Computed values

Q: What does r2SCAN give for Cd2 Pb1 (Fm-3m)?
A: The density ρ is 8.25 g/cm3, the energy relative to competing phases is 120 meV/atom, the energy of cohesion is 1.53 eV atom⁻¹ and the D(EF) is 0.28 per eV per atom.

Task: estimate the optB86b-vdW result for As1 Ca1 Li1 (Pnma).
Answer: density ρ 3.35 g/cm3 and energy relative to competing phases -84 meV/atom

Task: estimate the r2SCAN result for LaCoGe2 (Cmcm).
Answer: density ρ 7.29 g/cm3, energy relative to competing phases 23 meV/atom, energy of cohesion 4.73 eV atom⁻¹ and D(EF) 0.43 per eV per atom

Task: estimate the r2SCAN result for LiCaAuPb (F-43m).
Answer: density ρ 8.69 g/cm3, energy relative to competing phases 38 meV/atom, energy of cohesion 3.06 eV atom⁻¹ and D(EF) 0.13 per eV per atom

Task: estimate the r2SCAN result for As1 Bi1 Cs1 Rh2 (P4/nmm).
Answer: density ρ 7.76 g/cm3, energy relative to competing phases 26 meV/atom, energy of cohesion 3.86 eV atom⁻¹ and D(EF) 0.37 per eV per atom

Q: What does r2SCAN+rVV10 give for I6 Na1 Rb2 Tl1 (Fm-3m)?
A: The density ρ is 4.44 g/cm3, the energy relative to competing phases is 96 meV/atom and the energy of cohesion is 2.43 eV atom⁻¹.

Task: estimate the r2SCAN+rVV10 result for Te4 Ti3 (P63/m).
Answer: density ρ 5.85 g/cm3, energy relative to competing phases 12 meV/atom, energy of cohesion 4.40 eV atom⁻¹ and D(EF) 0.43 per eV per atom

When LaBO3 (P21/m) is measured, the density is 5.12 g/cm³ (high-temperature monoclinic, X-ray density).
Q: What does r2SCAN give for H-LaBO3 (P21/m)?
A: The density ρ is 5.11 g/cm3, the energy relative to competing phases is 16 meV/atom and the energy of cohesion is 7.06 eV atom⁻¹.

Q: What does r2SCAN+rVV10 give for Ge4 Li4 Sr3 (Immm)?
A: The density ρ is 3.82 g/cm3, the energy of cohesion is 3.10 eV atom⁻¹ and the D(EF) is 0.748 per eV per atom.

Q: What does r2SCAN give for As1 Ca1 Ni1 (P63/mmc)?
A: The density ρ is 4.98 g/cm3, the energy relative to competing phases is -13 meV/atom, the energy of cohesion is 4.11 eV atom⁻¹ and the D(EF) is 0.63 per eV per atom.

Task: estimate the r2SCAN result for Ce1 Hf2 O6 (Pca21).
Answer: density ρ 9.14 g/cm3 and energy of cohesion 7.46 eV atom⁻¹

Task: estimate the r2SCAN+D4 result for H3 I1 S1 (P63mc).
Answer: density ρ 2.68 g/cm3

In experiments on Fe2 O3 (R-3c), the density is 5.12 g/cm³ (given as specific gravity).
Q: What does r2SCAN+U give for Fe2 O3 (P21/c)?
A: The density ρ is 5.16 g/cm3 and the energy relative to competing phases is 53 meV/atom.

Q: What does PBE give for B4 Mn1 Re1 (P-6m2)?
A: The density ρ is 9.27 g/cm3, the energy relative to competing phases is 18 meV/atom, the energy of cohesion is 6.51 eV atom⁻¹ and the D(EF) is 0.29 per eV per atom.

Q: What does r2SCAN+rVV10 give for Ag2 Pb1 Se4 Sr1 (I222)?
A: The density ρ is 6.41 g/cm3, the energy relative to competing phases is 126 meV/atom, the energy of cohesion is 3.47 eV atom⁻¹ and the D(EF) is 0.30 per eV per atom.

Q: What does r2SCAN give for CoSn2 (Fm-3m)?
A: The density ρ is 8.50 g/cm3, the energy relative to competing phases is 58 meV/atom, the energy of cohesion is 3.69 eV atom⁻¹ and the D(EF) is 0.56 per eV per atom.

Task: estimate the r2SCAN+D4 result for Bi2O2S (Pnnm).
Answer: density ρ 9.03 g/cm3 and energy relative to competing phases -38 meV/atom

Q: What does r2SCAN+rVV10 give for O3 Sn1 Zr1 (Pnma)?
A: The density ρ is 5.99 g/cm3, the energy relative to competing phases is 206 meV/atom and the energy of cohesion is 6.26 eV atom⁻¹.

Task: estimate the r2SCAN+rVV10 result for As2 B1 K2 Li1 (Pmmn).
Answer: density ρ 3.02 g/cm3, energy of cohesion 3.01 eV atom⁻¹ and D(EF) 0.343 per eV per atom

Experimentally, S1 Sc1 (Fm-3m) has a density of 3.59 g/cm³ (pycnometry).
Task: estimate the r2SCAN result for S1 Sc1 (P63/mmc).
Answer: density ρ 3.55 g/cm3, energy relative to competing phases 60 meV/atom, energy of cohesion 5.55 eV atom⁻¹ and D(EF) 0.54 per eV per atom

Measurements on Ca1 I2 (P-3m1) find a density of 4 g/cm³ (298 K) and a cohesive energy of 227.5 kcal/mol, or 3.288 eV per atom (298 K).
Q: What does r2SCAN give for Ca1 I2 (Pbca)?
A: The density ρ is 3.82 g/cm3, the energy relative to competing phases is 43 meV/atom and the energy of cohesion is 3.35 eV atom⁻¹.

Task: estimate the r2SCAN+rVV10 result for La4 Sb8 Sn3 (Amm2).
Answer: density ρ 6.96 g/cm3, energy relative to competing phases -19 meV/atom, energy of cohesion 4.17 eV atom⁻¹ and D(EF) 0.29 per eV per atom

In the lab, Os1 Se2 (Pa-3) shows a cohesive energy of 4.42 eV per atom (heats of formation).
Q: What does r2SCAN give for Os1 Se2 (Pnnm)?
A: The density ρ is 10.39 g/cm3, the energy relative to competing phases is 6 meV/atom and the energy of cohesion is 4.65 eV atom⁻¹.

Q: What does r2SCAN give for Ag1 In4 Na1 Pb1 (P4/mmm)?
A: The density ρ is 7.34 g/cm3, the energy relative to competing phases is 36 meV/atom, the energy of cohesion is 2.43 eV atom⁻¹ and the D(EF) is 0.41 per eV per atom.

Task: estimate the r2SCAN result for Cd14 Y2 Zn3 (R-3m) (ISPIN = 1).
Answer: density ρ 8.17 g/cm3, energy of cohesion 1.61 eV atom⁻¹ and D(EF) 0.255 per eV per atom

Q: What does r2SCAN+rVV10 give for Ba2 N2 Zn1 (I4/mmm)?
A: The density ρ is 5.52 g/cm3, the energy relative to competing phases is -70 meV/atom and the energy of cohesion is 3.81 eV atom⁻¹.

Task: estimate the r2SCAN+rVV10 result for Br6 F1 Ge2 Y1 (P-6m2).
Answer: density ρ 4.04 g/cm3, energy relative to competing phases 253 meV/atom and energy of cohesion 3.48 eV atom⁻¹

Q: What does r2SCAN give for C1 Nb1 Ru3 (Pm-3m)?
A: The density ρ is 10.36 g/cm3, the energy of cohesion is 6.64 eV atom⁻¹ and the D(EF) is 0.701 per eV per atom.

Q: What does r2SCAN+rVV10 give for As1 I2 In3 Se2 (Imm2)?
A: The density ρ is 5.18 g/cm3, the energy relative to competing phases is 11 meV/atom and the energy of cohesion is 2.99 eV atom⁻¹.

Task: estimate the PBEsol result for SrBi2O2F4 (I4/mmm).
Answer: density ρ 7.40 g/cm3

Task: estimate the r2SCAN+rVV10 result for As1 Pt1 Sr1 (P-6m2).
Answer: density ρ 8.50 g/cm3, energy of cohesion 4.85 eV atom⁻¹ and D(EF) 0.47 per eV per atom

When Br3 Cs1 Pb1 (orthorhombic, Pnma) is measured, the density is 4.86 g/cm³.
Task: estimate the r2SCAN+rVV10 result for Br3 Cs1 Pb1 (P63/mmc).
Answer: density ρ 4.96 g/cm3, energy relative to competing phases 45 meV/atom and energy of cohesion 3.11 eV atom⁻¹